Calculated properties

Compound  Space group  Case  Theory  Remark  Result
aqueous cleavage of the Si-C bond of SiF3-CH2SiH3 (a cluster model of SiC or SiCO) by HF with H3O⁺  -  3 additional explicit water molecules, 1 M preassociated etchant, associative pathway  ωB97M-V/C-PCM//B3LYP-D4  this method missed its lab check  Gibbs free energy barrier at 25 °C (largest rise from the reactants or any preceding minimum) 165.9 kJ/mol; lg(k/s⁻¹) per bond from Eyring theory at 25 °C and c(preassociated etchant) = 1 mol/L -16.3
second intermediate of Ge-O bond cleavage by F⁻ in water, computed on the Ge(SiH₃)₃-OH cluster model of SiGe  -  3 further explicit waters, etchant at 1 mol/L, associative path; at this point: adduct  B3LYP-D4/C-PCM  -  distance between the central Ge and the leaving O 2.462 Å; new Ge–F bond length 1.908 Å; angle between the newly bound group and the leaving group at the reaction center 178 °
HfSiO₄  I4₁/amd, No. 141  complex of substitutional F on the O site and a H interstitial defect, charge -1, spin 1/2, about C1 symmetry, nucleus: Hf with 7 O at 2.16 to 2.34 Å and 1 F at 2.26 Å, with the most spin  DD-PBE0 on HSE06 geometries  this charge is never the stable one  ∫(ρ↑ − ρ↓) dV over the atom's Voronoi cell 0.609 electrons
hydroxylated α-cristobalite SiO₂(101) (single silanols, 4.9 OH/nm²)  -  band of the Si-O stretch of OH bonded to Si (mixed with the motion of the slab's own bonds; the higher in wavenumber of 2 such; one mode per cell) at the reacting site before the step O-HfCl3* + O → O-HfOCl2* + Cl (earlier: HfCl4 binds at O-H and loses Cl as HCl), in-plane cell area of 1.6 nm²  rev-vdW-DF2  not checked against measurements  IR intensity per cell with the field normal to the surface 0.2 km/mol
gas-phase protolysis Ru(Me-amd)2(CO)2 + (CH3)2NNH2 → Ru(CH3N(CH3)NH)(Me-amd)(CO)2 + HMe-amd  -  HMe-amd: N,N'-dimethylacetamidine, Me-amd: N,N'-dimethylacetamidinate  r²SCAN-D4//ωB97X-D3(BJ)  the same calculation in ωB97M-V missed its lab check on transition metals' reaction enthalpies  molar reaction enthalpy ΔrH at T = 298 K 41.1 kJ/mol
c-BN  -  substitutional Cl on the N site, charge-neutral  HSE06  from a small supercell, whose images affect the defect strongly  on-site force constant of Cl along the softest direction 25.8 eV/Å²; on-site force constant of Cl along the intermediate principal axis 30.7 eV/Å²; largest eigenvalue of the on-site force-constant matrix of Cl 31.8 eV/Å²
4H-SiC  P6₃mc, No. 186  complex of substitutional Cl on the C site and substitutional Ti on the Si site, ground-state structure at each charge state q  r2SCAN  not checked against measurements  defect relaxation volume in charge state +2 at EF = E_VBM 15.4 Å³; relaxation volume ΔV_rel of the +2 charge state, Fermi energy at the conduction band edge 16.2 Å³; ∂E^f/∂ε_biax, (001) plane, tensile ε > 0, q = +2, EF = VBM -599 meV/%; strain derivative of the defect formation energy for uniaxial stress along [100] (tensile strain positive), charge state +2, EF at the VBM, minimum over defect orientations -245 meV/%; upper limit over orientations of the formation energy vs. tensile strain slope, uniaxial stress along [100], charge +2, Fermi energy at the valence band edge -228 meV/%
c-Si  -  complex of substitutional B and substitutional Se, charge 0, spin 1/2, about Cs symmetry, nucleus: B with 3 Si at 2.07 Å and 1 Se at 2.38 Å, part of the defect, 4.1 Å from the atom with the most spin  HSE06  probably depends on the cell's size  e²qQ/h for ¹¹B 2.84 MHz; asymmetry parameter η 0.00; ∫(ρ↑ − ρ↓) dV over the atom's Voronoi cell 0.087 electrons; s-orbital spin population in the atom's PAW sphere 0.003 electrons; spin-up minus spin-down p occupation in the atom's PAW sphere 0.037 electrons
bare Cu(100) substrate  -  ordered monolayer of the alcohol C18H38O (R-OH → RO* + ½ H2, R = octadecyl), surface density 5.26 molecules per nm², 2 in each cell  optB88-vdW on rev-vdW-DF2 geometries  not checked against measurements  ΔE_rxn per molecule (vs uncoated surface + gas, negative if favourable) -2.57 eV
Ti–N bond breaking by HF₂⁻(aq) in the Ti(OH)₃-NHTi(OH)₃ cluster model of an oxidized Ti nitride surface  -  extra explicit waters: 3, etchant: 1 M, path: new group binds to the metal first  PBE0-D3(BJ)/SMD//B3LYP-D4  this method missed its lab check; includes the metal's uptake of water; the metal may hold too few waters; forms with a further bridge, which can be much lower, were left out  G_rel of the product complex (25 °C, reference: infinitely separated reactants) -121.0 kJ/mol
the reaction chd* → cyclo[CH2CHCHCHCHCH]* + H* on Mo/Si-terminated tetragonal MoSi2(110)  -  chd: 1,3-cyclohexadiene  harmonic transition-state theory on optB88-vdW//rev-vdW-DF2  the same calculation in rev-vdW-DF2 missed its lab check on barriers; the barrier may be too low, as DFT didn't follow the whole path  log10(kf/s⁻¹) at 200 °C 3.8; log10(kf/s⁻¹) at 300 °C 5.4; log10(kf/s⁻¹) at 400 °C 6.6; lg(k_rev/s⁻¹) at 300 °C, site-normalised, unit coverages 7.1; log10 γ at 300 °C, γ = reaction probability per gas-surface collision 0.0
unfunctionalized ZrN(100)  -  ordered monolayer of the phosphonic acid C6H7O3P (R-PO(OH)2 → RPO3H* + ½ H2, R = phenyl), surface density 3.82 molecules per nm², 2 in each cell  optB88-vdW on rev-vdW-DF2 geometries  not checked against measurements; noisy by about 0.05 eV  work function Φ of the uncoated substrate 2.70 eV
wurtzite GaN  -  complex of substitutional Mg on the Ga site and substitutional Zn on the Ga site, spin magnetic moments of 2 and 1 μB in charge states 0 and -1, respectively  DD-r²SCAN  from an extrapolated curve; such values missed their lab check  relaxation energy in charge state 0, from the equilibrium geometry of charge state -1 0.18 eV; Huang-Rhys parameter for charge state 0, from the relaxed geometry of charge state -1 3.4
amorphous multicomponent oxide with In, Ga and Zn cations in a mole ratio of 10:1:1  -  In atom (bonded to 6 O; 3.01 Å from the defect) at interstitial H (charge -1; as H on metal; nearest metals In at 1.8 Å, In at 2.6 Å, In at 2.9 Å, In at 3.0 Å and In at 3.1 Å)  r2SCAN  such values missed their lab check, which had only other elements; a learned potential made the glass; the structure isn't a minimum in HSE06; usually not the lowest form at this charge  quadrupole coupling constant C_Q of ¹¹⁵In 221 MHz; electric field gradient asymmetry parameter 0.80
monoclinic HfO₂  -  complex of substitutional Mg on the Hf site and substitutional S on the O site, charge +1, spin 1/2, on the O site with 3 Hf at a mean 2.08 Å, about C1 symmetry, nucleus: O with 3 Hf at 2.07 to 2.13 Å and 1 S at 2.36 Å, 2.36 Å from the atom with the most spin  DD-PBE0 on HSE06 geometries  this charge is never the stable one  ¹⁷O isotropic hyperfine coupling constant -15.6 MHz; A_dip(¹⁷O) (A∥ = A_iso + 2A_dip) -10.0 MHz; electric quadrupole interaction constant eQV_zz/h of O-17 -1.35 MHz; ∫(ρ↑ − ρ↓) dV over the atom's Voronoi cell 0.059 electrons
reaction [Hf(C₆H₄O₂)(OH)₄]²⁻ + C₆H₆O₂ ⇌ [Hf(C₆H₄O₂)₂(OH)₂]²⁻ + 2 H₂O in aqueous solution  -  ligand, in any protonation state: catecholate  r²SCAN-D4/SMD//B3LYP-D4 with no outer waters  not checked against measurements, and ωB97M-V/SMD's mean absolute error on binding constants is 9.3 log units  decimal logarithm of the equilibrium constant K at 25 °C 10.1
a shorted capacitor of polar (Pca21) Hf0.5Zr0.5O2 (111) between Pt(111) electrodes  -  6 cation planes thick, ordered alloy, fcc Pt strained to fit the film, abrupt single-domain model, polarization counted from cubic fluorite, with 1/2 O added and 1/2 H added for each outermost cation at its top interface, polarized toward the top interface, planes counted from the interface that the polarization points away from  r²SCAN+rVV10  not checked against measurements; an electrode reconstructed  average cation charge from Bader analysis in cation layer 1 2.63 e; average cation charge from Bader analysis in cation layer 2 2.67 e; average cation charge from Bader analysis in cation layer 3 2.67 e; average cation charge from Bader analysis in cation layer 4 2.67 e; average cation charge from Bader analysis in cation layer 5 2.67 e; average cation charge from Bader analysis in cation layer 6 2.64 e
the gas-phase dissociation VCpF⁺ → VCp + F⁺  -  -  ωB97M-V//ωB97X-D3(BJ)  not checked against measurements  dissociation energy at 0 K 16.86 eV
wurtzite AlN  -  complex of substitutional Be on the Al site and a vacancy on the N sublattice, charge -1, spin 1/2, about Cs symmetry, nucleus: N with 4 Al at 1.88 to 1.90 Å, 1.9 Å from the atom with the most spin  HSE06  -  spin-up minus spin-down p occupation in the atom's PAW sphere 0.018 electrons
InGaZnO₄ (amorphous, quench rate = 3 K/ps)  -  O atom (bonded to 1 In, 1 Ga and 1 Zn; 2.87 Å from the defect) at an O vacancy holding one H (charge -1; as H on metal; the missing O was bonded to 2 In and 1 Zn; nearest metals In at 1.8 Å, In at 1.9 Å, Zn at 2.2 Å, Ga at 3.3 Å and Zn at 3.5 Å)  HSE06 on r²SCAN geometries  such values missed their lab check; a learned potential made the glass; it may ionize in a larger cell; metals trap two of the electrons, and in HSE06 such forms are almost never as stable as charge +1  nuclear quadrupole coupling constant C_Q of ¹⁷O 5.06 MHz
DB_Si (back-bonded to 1 Ge + 1 O + 1 Si) in the near-interface region of SiO₂/Si₀.₅Ge₀.₅(001) with Si₀.₅Ge₀.₅ strained in plane to Si  -  0.7 Å into the Si0.5Ge0.5 from interface 2, total charge 0, reaction: Si-H + H′2 → Si-H′ + HH′  HISS + transition-state theory with a kT/h prefactor  one path at one site in one model; the products have a lower arrangement; the same calculation in HSE06 missed its lab check  common logarithm of the zero-point-corrected back-reaction rate in s⁻¹ at 125 °C -6.7; common logarithm of the zero-point-corrected back-reaction rate in s⁻¹ at 400 °C 1.6
amorphous SiO₂ containing one OH for every six silicon atoms (simulated as Si₃₆O₇₅H₆)  -  reaction Si-OH + CH3OH → Si-OCH3 + H2O of one molecule with one Si-OH bond, single typical site, bond length 1.61 Å, target Si coordination: 4 O, leaving O coordination: 1 H and 1 Si, angle to the bond at O: 123°  PBE0-D3(BJ) on r²SCAN+rVV10 geometries  barely checked against measurements; the glass is a bond-switching model; other bonds change too; probably about 0.2 eV too low, to judge by coupled cluster on molecules; includes the molecule's move from another atom, where it may react more easily  energy barrier relative to the most stable pre-reaction complex at the bond 1.77 eV
the reaction Hf(N(CH3)2)Cp(NH)* + H* → HfCp(NH)* + HN(CH3)2* on Hf/N-terminated HfN(100)  -  -  rev-vdW-DF2  this method missed its lab check; a lower minimum lies just before the saddle  activation energy relative to the separately adsorbed reactants 1.96 eV
an intermediate of the gas-phase ligand exchange Co(tmeda)Cl2 + AlH(CH3)2 → CoH(tmeda)Cl + Al(CH3)2Cl  -  quartet, with both the old and the new bonds; tmeda: tetramethylethylenediamine  PW6B95-D3(BJ)//ωB97X-D3(BJ)  not checked against measurements  H − H(separated reactants) at 298 K -123.3 kJ/mol
Fe_4 cluster adsorbed on Mo(110)  -  minimum-energy surface-parallel geometry  r²SCAN+rVV10  -  minimum Fe-Fe interatomic distance in the cluster 2.50 Å; shortest adsorbate–Mo(surface) distance 2.43 Å; net atomic charge summed over the cluster, Bader method -0.20 e; total Hirshfeld spin moment of the cluster 12.4 μ_B; E_adh (vs. isolated cluster at its as-adsorbed geometry, positive if bound) 11.84 eV
monoclinic ZrO₂  -  complex of substitutional Hf on the Zr site and substitutional Ti on the Zr site, charge -2, spin 1, about C1 symmetry, nucleus: Hf with 7 O at 2.08 to 2.27 Å, part of the defect, 3.4 Å from the atom with the most spin  PBEsol on HSE06 geometries  -  ∫(ρ↑ − ρ↓) dV over the atom's Voronoi cell 0.016 electrons
gas-phase reaction Ru(C2H5)Cp(CO)2 + Si(OH)(NH2)3 → Ru(OSi(NH2)3)Cp(CO)2 + C2H6  -  second reactant: a molecular model of a silanol on nitride; surface modeled: silicon nitride  PBE0-D3(BJ)//ωB97X-D3(BJ)  not checked against measurements; another of the model's groups binds in the highest saddle, which may lie too low  activation enthalpy ΔH‡ at 298 K for the singlet pathway from isolated reactants 137.4 kJ/mol
gaseous GeCl2(NMe3)  -  name: dichloro(trimethylamine)germanium  binary-encounter-Bethe (BEB) theory on Hartree-Fock orbitals with an ωB97M-V threshold  this method missed its lab check  maximum total electron-impact ionization cross section 19.8 Å²
gaseous Ni(N(CH3)2)(acac)  -  acac: acetylacetonate  PW6B95-D3(BJ)//ωB97X-D3(BJ)  the singlet is spin-contaminated, so the true gap may be twice this  ΔEST (singlet minus triplet) 29.1 kJ/mol
indium gallium oxide (amorphous, 1 In per 5 Ga)  -  O atom (bonded to 3 Ga; 2.82 Å from the defect) at an O vacancy with one H 2.2 Å away (charge -1; as H on metal; the missing O was bonded to 3 Ga; the metals nearest to the vacant site are Ga at 1.5 Å, Ga at 1.6 Å, Ga at 2.2 Å, In at 3.2 Å and Ga at 3.4 Å)  r2SCAN  not checked against measurements; a learned potential made the glass; metals trap two of the electrons, and in HSE06 such forms are almost never as stable as charge +1; without the cell's charged background, about 0.2 eV higher per unit of positive charge; with the core hole its sign may differ  ΔEB(O 1s, initial state) with respect to the pristine-film O average 0.02 eV; initial-state ΔBE(O 1s) vs. the same atom without the defect -0.12 eV
decomposition of CH₃CH₂OH* into CH₃CHOH* and H* over Rh(111) with MeCp preadsorbed at 1.9 × 10¹⁴ cm⁻²  -  in-plane cell area 1.57 nm²  rev-vdW-DF2  this method missed its lab check on clean surfaces' barriers  barrier height from the adsorbed reactant to the transition state 0.66 eV; reverse activation barrier from the separately adsorbed products 0.76 eV
gas-phase conversion of Ni(CH₂CHCH₂)₂ to Ni(CH₂CHCH₂)I via protonolysis by HI with release of CH₃CHCH₂  -  -  ωB97X-D3(BJ)  -  length of the first reactant's nickel–carbon bond undergoing reaction 1.97 Å; Ni-C Mayer BO (reacting bond, reactant 1) 1.75; Hirshfeld partial charge on the Ni atom of the first reactant 0.10 e; length of the reacting H–I bond in the second reactant 1.61 Å; H-I Mayer BO (reacting bond, reactant 2) 0.99